DFT results

When YFe(AsO4)2 (I-4m2) is calculated with r²SCAN+U, the CBM effective mass is 27.00 m₀.